DFT results

formula, space group, functional, remark, enthalpy of mixing ΔH_mix from the R3c end members LiNbO3 and KNbO3 [meV atom⁻¹]
KLiNb2O6, R3, HISS, doubtful: the cell and its end members may not have kept one structure, 53.23